Calculated properties

According to r2SCAN, the (013) surface of Li6Zn3Ga2WS12 (P222) (remark: perhaps lowered by a distortion) has a surface energy of 0.46 J/m².

According to r2SCAN, the (11-22) surface of Ag2HfO3 (P63/mcm) has a surface energy of 0.81 J/m².